Computed values

When rhombohedral YOF in R-3m is calculated with HSE06+D3, the optical permittivity ε_opt is 3.11, the lowest optical phonon frequency at Γ is 141 cm^-1 and the highest zone-centre vibrational frequency including the LO shift is 620 cm^-1.
We ran r²SCAN on CaMg₄ZnP₄ in P3m1 and found that its optical permittivity ε_opt is 8.03.
When FePO₄ in C222 is calculated with PBEsol+U, the optical permittivity ε_opt is 2.34, the lowest optical phonon frequency at Γ is -7 cm^-1 and the highest zone-centre vibrational frequency including the LO shift is 1162 cm^-1.
When cubic CaZrF₆ in Fm3̄m is calculated with r²SCAN, the optical permittivity ε_opt is 1.90, the lowest optical phonon frequency at Γ is 18 cm^-1 and the highest zone-centre vibrational frequency including the LO shift is 629 cm^-1.
We ran r²SCAN on NaCaBi in F-43m and found that its optical permittivity ε_opt is 6.90.
When TlLaHf2S6 in Pmc21 is calculated with r²SCAN, the optical permittivity ε_opt is 8.63.
We ran r²SCAN on Te₂SO₇ in Pmn2₁ and found that its optical permittivity ε_opt is 3.84.
We ran r²SCAN on RbCdCl₃ in P4/mmm and found that its optical permittivity ε_opt is 3.11.
When Si₃H₃OBr₇·H₂O in P1 is calculated with r²SCAN, the optical permittivity ε_opt is 2.54.
When Ra₂HfO₄ in I4/mmm is calculated with r²SCAN, the optical permittivity ε_opt is 4.10, the lowest optical phonon frequency at Γ is 70 cm^-1 and the highest zone-centre vibrational frequency including the LO shift is 596 cm^-1.
When BeP₂O₄F₄ in I4₁22 is calculated with r²SCAN, the optical permittivity ε_opt is 1.47.
We ran r²SCAN on Ti₂O₃Cl₂ in I2₁3 and found that its optical permittivity ε_opt is 2.60, its lowest optical phonon frequency at Γ is 27 cm^-1 and its highest zone-centre vibrational frequency including the LO shift is 997 cm^-1.